Simulation summary

| formula | symmetry | case | method | remark | result |
|---|---|---|---|---|---|
| alpha-Al2O3 | - | point defect Cu_{Al}, charge 0, spin 1, about C3 symmetry, nucleus: O with 4 Al at 1.86 to 1.97 Å, 4.66 Å from the atom with the most spin, mean of 3 alike | r2SCAN on HSE06 geometries | in a test radical the isotropic part was over 25% off the all-electron value | isotropic part of the ¹⁷O hyperfine tensor -1.49 MHz; b(¹⁷O) in A∥ = a + 2b -1.03 MHz |
| monoclinic HfO2 | P21/c | Co on Hf's site, charge -2, spin 3/2, about C1 symmetry, nucleus: O with 3 Hf at 2.09 to 2.20 Å and 1 Co at 2.27 Å, 2.27 Å from the atom with the most spin | r2SCAN on HSE06 geometries | in a test radical the isotropic part was over 25% off the all-electron value | isotropic part of the ¹⁷O hyperfine tensor -9.87 MHz; b(¹⁷O) in A∥ = a + 2b -2.66 MHz |
| α-quartz SiO2 | P3221 | P on Si's site next to interstitial H, charge -1, spin 1/2, about C1 symmetry, nucleus: O with 1 Si at 1.59 Å and 1 P at 1.73 Å, 1.73 Å from the atom with the most spin | PBEsol on HSE06 geometries | this charge is never the stable one | isotropic part of the ¹⁷O hyperfine tensor -32.3 MHz; b(¹⁷O) in A∥ = a + 2b -14.0 MHz; ¹⁷O quadrupole coupling constant -5.15 MHz; local spin population from Voronoi analysis 0.091 electrons |